Calculations on an Au dopant on a Pd site (AuPd) (site 3 of 4) in HfPd9Zn2 [P4/mmm] (1-in-18 replacement) with WC yield a density of states within about 0.4 eV of the Fermi level of 0.741 states/eV per atom. With DFT-PBEsol, we obtain for Hf4Ti2SiGe3 [Cm] a volume of 17.6 Å³ per atom. With hybrid DFT (HSE06), we obtain for Na5HCl4 [I4/mmm] a lattice constant a of 3.945 Å, a lattice constant c of 27.53 Å, a density of 1.998 g/cm³, a mean distance to the nearest neighbour of 2.668 Å and a shortest distance between two atoms of 2.515 Å. Calculations on Mn3Co5 [Pmm2] with DFT-PBEsol (remark: doubtful) yield a density of 9.381 g/cm³, a mean distance to the nearest neighbour of 2.404 Å, a lattice constant a of 2.443 Å, a lattice constant b of 3.905 Å, a lattice constant c of 8.526 Å and a mean distance from Co to its 12 nearest neighbours of 2.433 Å. With N12-SX, we obtain for a neutral vacant Bi site (VBi) in Zr6TiBi2 [P31m] (supercell size: 27 atoms) (remark: doubtful: the average over energy may be far from the value at the Fermi level itself, and can even change the other way) a density of states within about 0.4 eV of the Fermi level of 0.548 states/eV per atom. Calculations on a CaGa2Al2(100) slab [P4/nmm] (6.4 Å thick layer) with DFT (r2SCAN) yield a mean distance to the nearest neighbour of 2.705 Å, a distance between the film's outermost nuclei of 4.752 Å and a shortest distance between two atoms of 2.556 Å. Calculations on a neutral Ar interstitial defect (Ar_i) in Sr2NbO4 [I4/mmm] (35-atom supercell, referenced to the pure elements) with MACE-MPA-0 (machine-learned potential) yield a defect formation energy of 1.79 eV. With DFT (r2SCAN), we obtain for Te substituting for I in CsH2I [Pmmn] (1 in 8) a substitution energy of 2.53 eV. With optB88-vdW, we obtain for a Ga dopant on a Ge site (GaGe) in CaNiGe [P4/nmm] (1-in-8 replacement) a density of states within about 0.4 eV of the Fermi level of 0.740 states/eV per atom. Calculations on a neutral vacant Se site (VSe) (next to 1 Hf and 2 Zr) in a sheet of Hf2ZrS4Se2 (supercell size: 27 atoms) with DFT-PBEsol (remark: doubtful: the moment doesn't fit the electron count, so bands are partly filled on this k-mesh) yield a net spin moment of the cell of 1.5 μB and a largest spin moment on one atom of 0.241 μB. Calculations on the (110) surface of ZrAu2 [I4/mmm] (7.5 Å film) with DFT (r2SCAN) yield a work function of 4.40 eV. Calculations on the (110) surface of Hf2Zr2NbN5 [I4mm] (4.5 Å film) with DFT (r2SCAN) yield a surface energy of 1.56 J/m². With r²SCAN+rVV10, we obtain for Mg4ZnSTe3Se [P1] a volume of 28.4 Å³ per atom. With DFT-PBEsol, we obtain for a Pu dopant on a U site (PuU) in K2UO4 [I4/mmm] (1-in-5 replacement) a net spin moment of the cell of 2 μB. Calculations on a neutral H interstitial defect (H_i) in MgTa2N4 [Cmcm] (supercell size: 42 atoms) with hybrid DFT (HSE06) yield a theoretical widest gap near the Fermi level of 0.853 eV and a theoretical gap between filled and empty levels of 0.000 eV. With SG4, we obtain for a Ta3VN4(11-20) slab [P-6m2] (4.3 Å thick layer) a work function of 3.93 eV. Calculations on a LaAg2Zn(11-20) slab [R-3m] (11.4 Å thick layer) with HSEsol+SOC yield a density of states within about 0.2 eV of the Fermi level of 0.667 states/eV per atom. Calculations on an Au2Ga5(001) slab [C2/c] (4.9 Å thick layer) with PBEsol+D3(BJ) yield a work function of 4.51 eV. Calculations on a neutral native Cu interstitial (Cu_i) in Sc4ZrCu [P4/mmm] (supercell size: 24 atoms) with BLYP yield a density of states within about 0.4 eV of the Fermi level of 1.306 states/eV per atom. With N12-SX, we obtain for a RbKS(110) slab [Pnma] (10.6 Å thick layer) (remark: doubtful: it includes the strain energy of another functional's geometry) a surface energy of 0.32 J/m². Calculations on the (110) surface of TaVW4 [P4/mmm] (8.9 Å film) with DFT (r2SCAN) yield a work function of 4.78 eV. With hybrid DFT (HSE06), we obtain for a TiW2(101) slab [I4/mmm] (11.9 Å thick layer) a work function of 3.99 eV. Calculations on a CaZnAsH(11-20) slab [R-3m] (10.2 Å thick layer) with mBEEF yield an ionization potential of 4.46 eV. Calculations on Ga substituting for Ge in LaRh6Ge3As [P-6m2] (1 in 9) with HSEsol yield a density of states within about 0.4 eV of the Fermi level of 0.257 states/eV per atom.